Simulation summary

## Hf2Cr3Ir [P63/mmc], neutral vacant hafnium site (Va_Hf), supercell size: 36 atoms, reference: pure elements
PET-OMAD-S (machine-learned potential) results
energy of formation: 3.77 eV

## CsRbTe [P4/nmm], neutral vacant rubidium site (Va_Rb), supercell size: 24 atoms, reference: pure elements
SevenNet-0+D3(BJ) (machine-learned potential) results
energy of formation: 2.02 eV

## Ca2AuO2Br [R-3m], neutral interstitial hydrogen (H_i), supercell size: 24 atoms, reference: pure elements
PET-OMat-S (machine-learned potential) results
energy of formation: 1.12 eV

## YPdAs [P31m], neutral vacant palladium site (Va_Pd), supercell size: 27 atoms, reference: pure elements
r2SCAN+D3(BJ)-ATM results
energy of formation: 1.12 eV

## Ca2AuCu [P4/mmm], neutral vacant calcium site (Va_Ca), supercell size: 32 atoms, reference: pure elements
PBEsol results
energy of formation: 2.07 eV

## Hg2Zn4STe5 [Cm], neutral vacant zinc site (Va_Zn) (site 4 of 4), supercell size: 36 atoms, reference: pure elements
PET-MAD-S 1.6 (machine-learned potential) results
energy of formation: 2.45 eV

## Sc4As3S [Cmmm], neutral arsenic self-interstitial (As_i), supercell size: 32 atoms, reference: pure elements
r2SCAN results
energy of formation: 3.97 eV

## RbK3Na2Bi2 [P3m1], neutral K vacancy (next to 4 Bi, 1 K, 3 Na and 3 Rb), 32-atom cell, from the pure elements
MACE-MPA-0 (machine-learned potential) results
energy of formation: 0.55 eV

## ordered Hf0.5Zr0.25Ti0.25O2 [P-42m], neutral interstitial fluorine (F_i), supercell size: 24 atoms, reference: pure elements
SevenNet-0 (machine-learned potential) results
energy of formation: 0.20 eV

## HfCo2P2 [P-3m1], neutral N interstitial, 30-atom cell, from the pure elements
OFR2 results
remark: doubtful: it includes the strain energy of another functional's geometry
energy of formation: 0.88 eV

## ordered GaP0.875As0.125 [P1], neutral vacant gallium site (Va_Ga) (site 2 of 8), supercell size: 32 atoms, reference: pure elements
LDA results
remark: doubtful: it includes the strain energy of another functional's geometry
energy of formation: 4.37 eV

## Sn3Ge5SeTe7 [P1], neutral Te interstitial, 32-atom cell, from the pure elements
HSE06 results
remark: doubtful: it includes the strain energy of another functional's geometry
energy of formation: 3.13 eV

## Pd14ZnAs [Amm2], neutral zinc-on-palladium antisite defect (Zn_Pd) (site 2 of 7), supercell size: 32 atoms, reference: pure elements
PBEsol results
energy of formation: -1.39 eV

## Zr2NiAl8 [P4/mmm], neutral Zr-on-Al antisite (site 2 of 3), 44-atom cell, from the pure elements
PBEsol results
energy of formation: 0.36 eV

## ordered Ga0.8Al0.2P0.4As0.6 [P1], neutral vacant phosphorus site (Va_P) (next to 4 Ga), supercell size: 30 atoms, reference: pure elements
LDA results
remark: doubtful: it includes the strain energy of another functional's geometry
energy of formation: 3.41 eV

## Zr5NbCN5 [P4/mmm], neutral vacant nitrogen site (Va_N) (next to 1 Nb and 5 Zr), supercell size: 48 atoms, reference: pure elements
PBEsol results
energy of formation: 3.17 eV

## LaRhAl5 [P4/mmm], neutral interstitial hydrogen (H_i), supercell size: 28 atoms, reference: pure elements
PBEsol results
energy of formation: -0.02 eV

## Ti3Cr2Si3 [P63/mcm], neutral interstitial hydrogen (H_i), supercell size: 32 atoms, reference: pure elements
MACE-MPA-0 (machine-learned potential) results
energy of formation: -0.53 eV

## ScHfCo2 [P4/mmm], neutral vacant hafnium site (Va_Hf), supercell size: 32 atoms, reference: pure elements
r2SCAN results
energy of formation: 4.45 eV

## La5Ag2In [I4/mcm], neutral lanthanum self-interstitial (La_i), supercell size: 32 atoms, reference: pure elements
r2SCAN+SOC results
remark: doubtful: it includes the strain energy of another functional's geometry
energy of formation: 1.02 eV

## Ti3MnFe2 [P4/mmm], neutral iron-on-manganese antisite defect (Fe_Mn), supercell size: 24 atoms, reference: pure elements
MACE-MPA-0 (machine-learned potential) results
energy of formation: -0.10 eV

## Cd6SSe4Te [Cm], neutral Te-on-Se antisite (site 1 of 4), 36-atom cell, from the pure elements
r2SCAN+SOC results
remark: doubtful: it includes the strain energy of another functional's geometry
energy of formation: 0.55 eV

## Sr3Mg2Au4Ga2 [P-3m1], neutral Au vacancy (4-fold site), 33-atom cell, from the pure elements
r2SCAN+D3(BJ)+SOC results
remark: doubtful: it includes the strain energy of another functional's geometry
energy of formation: 1.72 eV

## NaSr2RuO6 [P21/c], neutral vacant oxygen site (Va_O) (site 2 of 3), supercell size: 40 atoms, reference: pure elements
HSE06 results
remark: doubtful: it includes the strain energy of another functional's geometry
energy of formation: -1.17 eV

## LaScAl2 [Fm-3m], neutral vacant aluminum site (Va_Al), supercell size: 64 atoms, reference: pure elements
r2SCAN+SOC results
energy of formation: 1.10 eV

## Sc8C3Se4O [R-3m], neutral vacant scandium site (Va_Sc) (next to 2 C and 1 O), supercell size: 32 atoms, reference: pure elements
HSE06 results
remark: doubtful: it includes the strain energy of another functional's geometry
energy of formation: 3.21 eV

## ordered Mg0.25Cd0.25Zn0.5Te [R3m], neutral vacant magnesium site (Va_Mg), supercell size: 32 atoms, reference: pure elements
HSE06 results
remark: doubtful: it includes the strain energy of another functional's geometry
energy of formation: 4.25 eV

## Sc4InGeC2 [P-6m2], neutral vacant germanium site (Va_Ge), supercell size: 32 atoms, reference: pure elements
HSE06 results
remark: doubtful: it includes the strain energy of another functional's geometry
energy of formation: 1.46 eV

## Pb7S4Se3 [C2/m], neutral vacant sulfur site (Va_S) (site 2 of 2), supercell size: 42 atoms, reference: pure elements
HSE06 results
energy of formation: 2.31 eV

## MgV2HfO6 [R3], neutral V vacancy (site 1 of 2), 40-atom cell, from the pure elements
PBEsol results
energy of formation: 1.65 eV

## CoAl11 [P-3m1], neutral B interstitial, 48-atom cell, Co-rich
r2SCAN results
remark: doubtful
energy of formation: 1.15 eV

## MgCdZn4Te6 [P3m1], neutral vacant tellurium site (Va_Te) (site 1 of 6), supercell size: 48 atoms, reference: pure elements
r2SCAN+SOC results
remark: doubtful: it includes the strain energy of another functional's geometry
energy of formation: 2.53 eV